First-principles data

Within binary-encounter-Bethe (BEB) theory on Hartree-Fock orbitals with an ωB97M-V threshold, gaseous NiCl2(thf) (name: dichloro(tetrahydrofuran)nickel) (remark: not checked against measurements; Hartree-Fock's electronic state may differ from DFT's) is found to have a σ<sub>ion</sub> (total, electron impact, 12 eV) of 0.280 Å², a σ<sub>ion</sub> (total, electron impact, 15 eV) of 2.18 Å², a σ<sub>ion</sub> (total, electron impact, 20 eV) of 6.14 Å², a σ<sub>ion</sub> (total, electron impact, 30 eV) of 12.2 Å², a σ<sub>ion</sub> (total, electron impact, 50 eV) of 17.7 Å² and a σ<sub>ion</sub> (total, electron impact, 70 eV) of 19.2 Å².
Within binary-encounter-Bethe (BEB) theory on Hartree-Fock orbitals with an ωB97M-V threshold, gaseous SbCl2Br (name: bromodichloroantimony) (remark: not checked against measurements) is found to have a σ<sub>ion</sub> (total, electron impact, 12 eV) of 0.321 Å², a σ<sub>ion</sub> (total, electron impact, 15 eV) of 2.11 Å², a σ<sub>ion</sub> (total, electron impact, 20 eV) of 5.75 Å², a σ<sub>ion</sub> (total, electron impact, 30 eV) of 10.2 Å², a σ<sub>ion</sub> (total, electron impact, 50 eV) of 13.5 Å² and a σ<sub>ion</sub> (total, electron impact, 70 eV) of 13.8 Å².
gaseous IF4 (name: iodine tetrafluoride) was studied in binary-encounter-Bethe (BEB) theory on Hartree-Fock orbitals with an ωB97M-V threshold (remark: not checked against measurements), where its σ<sub>ion</sub> (total, electron impact, 12 eV) equals 0.0166 Å², its σ<sub>ion</sub> (total, electron impact, 15 eV) equals 0.148 Å², its σ<sub>ion</sub> (total, electron impact, 20 eV) equals 0.720 Å², its σ<sub>ion</sub> (total, electron impact, 30 eV) equals 2.89 Å², its σ<sub>ion</sub> (total, electron impact, 50 eV) equals 5.45 Å² and its σ<sub>ion</sub> (total, electron impact, 70 eV) equals 6.58 Å².
Within binary-encounter-Bethe (BEB) theory on Hartree-Fock orbitals with an ωB97M-V threshold, gaseous GeCl(NH2)3 (name: triaminochlorogermane) (remark: not checked against measurements) is found to have a σ<sub>ion</sub> (total, electron impact, 12 eV) of 0.339 Å², a σ<sub>ion</sub> (total, electron impact, 15 eV) of 1.64 Å², a σ<sub>ion</sub> (total, electron impact, 20 eV) of 4.48 Å², a σ<sub>ion</sub> (total, electron impact, 30 eV) of 8.76 Å², a σ<sub>ion</sub> (total, electron impact, 50 eV) of 12.5 Å² and a σ<sub>ion</sub> (total, electron impact, 70 eV) of 13.3 Å².
gaseous SnCl4(PH3) (name: tetrachloro(phosphine)tin) was studied in binary-encounter-Bethe (BEB) theory on Hartree-Fock orbitals with an ωB97M-V threshold (remark: not checked against measurements), where its σ<sub>ion</sub> (total, electron impact, 12 eV) equals 0.209 Å², its σ<sub>ion</sub> (total, electron impact, 15 eV) equals 2.19 Å², its σ<sub>ion</sub> (total, electron impact, 20 eV) equals 7.18 Å², its σ<sub>ion</sub> (total, electron impact, 30 eV) equals 13.8 Å², its σ<sub>ion</sub> (total, electron impact, 50 eV) equals 18.9 Å² and its σ<sub>ion</sub> (total, electron impact, 70 eV) equals 19.6 Å².
Within binary-encounter-Bethe (BEB) theory on Hartree-Fock orbitals with an ωB97M-V threshold, gaseous Al(CF3)3 (name: tris(trifluoromethyl)aluminium) (remark: not checked against measurements) is found to have a σ<sub>ion</sub> (total, electron impact, 12 eV) of 0.00508 Å², a σ<sub>ion</sub> (total, electron impact, 15 eV) of 0.355 Å², a σ<sub>ion</sub> (total, electron impact, 20 eV) of 1.26 Å², a σ<sub>ion</sub> (total, electron impact, 30 eV) of 5.27 Å², a σ<sub>ion</sub> (total, electron impact, 50 eV) of 10.5 Å² and a σ<sub>ion</sub> (total, electron impact, 70 eV) of 12.9 Å².
Within binary-encounter-Bethe (BEB) theory on Hartree-Fock orbitals with an ωB97M-V threshold, gaseous SiH3OO (name: silylperoxyl radical) (remark: not checked against measurements) is found to have a σ<sub>ion</sub> (total, electron impact, 12 eV) of 0.0486 Å², a σ<sub>ion</sub> (total, electron impact, 15 eV) of 0.393 Å², a σ<sub>ion</sub> (total, electron impact, 20 eV) of 1.59 Å², a σ<sub>ion</sub> (total, electron impact, 30 eV) of 3.73 Å², a σ<sub>ion</sub> (total, electron impact, 50 eV) of 5.67 Å² and a σ<sub>ion</sub> (total, electron impact, 70 eV) of 6.24 Å².
Within binary-encounter-Bethe (BEB) theory on Hartree-Fock orbitals with an ωB97M-V threshold, gaseous WF6(NHMe2) (name: (dimethylamine)hexafluorotungsten) (remark: not checked against measurements; Hartree-Fock's electronic state may differ from DFT's) is found to have a σ<sub>ion</sub> (total, electron impact, 12 eV) of 0.0127 Å², a σ<sub>ion</sub> (total, electron impact, 15 eV) of 0.231 Å², a σ<sub>ion</sub> (total, electron impact, 20 eV) of 1.77 Å², a σ<sub>ion</sub> (total, electron impact, 30 eV) of 6.73 Å², a σ<sub>ion</sub> (total, electron impact, 50 eV) of 12.3 Å² and a σ<sub>ion</sub> (total, electron impact, 70 eV) of 14.5 Å².
Within binary-encounter-Bethe (BEB) theory on Hartree-Fock orbitals with an ωB97M-V threshold, gaseous EtPO3H2 (name: ethylphosphonic acid) (remark: not checked against measurements) is found to have a σ<sub>ion</sub> (total, electron impact, 12 eV) of 0.0984 Å², a σ<sub>ion</sub> (total, electron impact, 15 eV) of 0.646 Å², a σ<sub>ion</sub> (total, electron impact, 20 eV) of 2.82 Å², a σ<sub>ion</sub> (total, electron impact, 30 eV) of 6.84 Å², a σ<sub>ion</sub> (total, electron impact, 50 eV) of 10.7 Å² and a σ<sub>ion</sub> (total, electron impact, 70 eV) of 12.0 Å².
Within binary-encounter-Bethe (BEB) theory on Hartree-Fock orbitals with an ωB97M-V threshold, gaseous 2-C4F8 (name: (E)-octafluoro-2-butene) (remark: not checked against measurements) is found to have a σ<sub>ion</sub> (total, electron impact, 12 eV) of 0.0456 Å², a σ<sub>ion</sub> (total, electron impact, 15 eV) of 0.274 Å², a σ<sub>ion</sub> (total, electron impact, 20 eV) of 0.858 Å², a σ<sub>ion</sub> (total, electron impact, 30 eV) of 4.16 Å², a σ<sub>ion</sub> (total, electron impact, 50 eV) of 8.79 Å² and a σ<sub>ion</sub> (total, electron impact, 70 eV) of 11.0 Å².
gaseous SiF3(SH) (name: trifluoro(sulfanyl)silane) was studied in binary-encounter-Bethe (BEB) theory on Hartree-Fock orbitals with an ωB97M-V threshold (remark: not checked against measurements), where its σ<sub>ion</sub> (total, electron impact, 12 eV) equals 0.109 Å², its σ<sub>ion</sub> (total, electron impact, 15 eV) equals 0.577 Å², its σ<sub>ion</sub> (total, electron impact, 20 eV) equals 1.69 Å², its σ<sub>ion</sub> (total, electron impact, 30 eV) equals 4.28 Å², its σ<sub>ion</sub> (total, electron impact, 50 eV) equals 6.90 Å² and its σ<sub>ion</sub> (total, electron impact, 70 eV) equals 7.81 Å².
Within binary-encounter-Bethe (BEB) theory on Hartree-Fock orbitals with an ωB97M-V threshold, gaseous GaBr3(C2H4) (name: tribromo(ethylene)gallium) (remark: not checked against measurements) is found to have a σ<sub>ion</sub> (total, electron impact, 12 eV) of 0.651 Å², a σ<sub>ion</sub> (total, electron impact, 15 eV) of 3.46 Å², a σ<sub>ion</sub> (total, electron impact, 20 eV) of 8.08 Å², a σ<sub>ion</sub> (total, electron impact, 30 eV) of 13.9 Å², a σ<sub>ion</sub> (total, electron impact, 50 eV) of 18.3 Å² and a σ<sub>ion</sub> (total, electron impact, 70 eV) of 18.9 Å².
Within binary-encounter-Bethe (BEB) theory on Hartree-Fock orbitals with an ωB97M-V threshold, gaseous HfF4(C2H4) (name: (ethylene)tetrafluorohafnium) (remark: not checked against measurements; Hartree-Fock's electronic state may differ from DFT's) is found to have a σ<sub>ion</sub> (total, electron impact, 12 eV) of 0.0261 Å², a σ<sub>ion</sub> (total, electron impact, 15 eV) of 0.311 Å², a σ<sub>ion</sub> (total, electron impact, 20 eV) of 1.64 Å², a σ<sub>ion</sub> (total, electron impact, 30 eV) of 5.23 Å², a σ<sub>ion</sub> (total, electron impact, 50 eV) of 9.00 Å² and a σ<sub>ion</sub> (total, electron impact, 70 eV) of 10.6 Å².
gaseous InF2I (name: difluoroiodoindium) was studied in binary-encounter-Bethe (BEB) theory on Hartree-Fock orbitals with an ωB97M-V threshold (remark: not checked against measurements), where its σ<sub>ion</sub> (total, electron impact, 12 eV) equals 0.336 Å², its σ<sub>ion</sub> (total, electron impact, 15 eV) equals 1.42 Å², its σ<sub>ion</sub> (total, electron impact, 20 eV) equals 3.39 Å², its σ<sub>ion</sub> (total, electron impact, 30 eV) equals 6.19 Å², its σ<sub>ion</sub> (total, electron impact, 50 eV) equals 8.76 Å² and its σ<sub>ion</sub> (total, electron impact, 70 eV) equals 9.49 Å².
gaseous SiF3(acac) (name: (acetylacetonato)trifluorosilane) was studied in binary-encounter-Bethe (BEB) theory on Hartree-Fock orbitals with an ωB97M-V threshold (remark: not checked against measurements), where its σ<sub>ion</sub> (total, electron impact, 12 eV) equals 0.240 Å², its σ<sub>ion</sub> (total, electron impact, 15 eV) equals 0.682 Å², its σ<sub>ion</sub> (total, electron impact, 20 eV) equals 2.96 Å², its σ<sub>ion</sub> (total, electron impact, 30 eV) equals 8.39 Å², its σ<sub>ion</sub> (total, electron impact, 50 eV) equals 14.2 Å² and its σ<sub>ion</sub> (total, electron impact, 70 eV) equals 16.3 Å².
Within binary-encounter-Bethe (BEB) theory on Hartree-Fock orbitals with an ωB97M-V threshold, gaseous SiFCl (name: chlorofluorosilylene) (remark: not checked against measurements) is found to have a σ<sub>ion</sub> (total, electron impact, 12 eV) of 0.225 Å², a σ<sub>ion</sub> (total, electron impact, 15 eV) of 0.944 Å², a σ<sub>ion</sub> (total, electron impact, 20 eV) of 2.41 Å², a σ<sub>ion</sub> (total, electron impact, 30 eV) of 4.60 Å², a σ<sub>ion</sub> (total, electron impact, 50 eV) of 6.39 Å² and a σ<sub>ion</sub> (total, electron impact, 70 eV) of 6.78 Å².